DFT results

r²SCAN+rVV10 run on clean (110) face of GaSb, reaction Mg (adatom) + Ga (top layer) → Mg (top layer) + Ga (adatom) (incorporation of an adatom), 1.58 nm² cell (remark: includes a rearrangement of the surface) finished: Bader charge of Mg as an adatom = 1.33 e
r²SCAN run on luzonite-type Ga₃AlAs₄, Mg replacing Al, an ordered alloy finished: Q_Bader(Mg), q = -1 = 1.59 e